α-cristobalite SiO2(101) with 4.9 single silanols per nm², etch step (*O)3Si(OH) + HF(g) + HF(g) → (*O)2SiF(OH) + *OH + HF(g) (HF breaking the Si-O back bond, with a second HF as the proton's relay), 1.63 nm² cell
functional: ωB97M-V//r²SCAN+rVV10 with a CCSD(T) cluster correction
remark: not checked against measurements; a better way to the gas may need less
ΔE_des of the gaseous product: 0.52 eV

Si(111), with one F on each top Si atom, etch step (*Si)SiF3 + F2(g) → *SiF + SiF4(g) (F2 breaking the last Si-Si back bond; once the site has reacted with 2 F2), 1.15 nm² cell
functional: rev-vdW-DF2//r²SCAN+rVV10
remark: not checked against measurements; a better way to the gas may need less; an adsorbed atom starts beneath the surface; other bonds change too; the product probably lies well above its usual form
ΔE_des of the gaseous product: 0.28 eV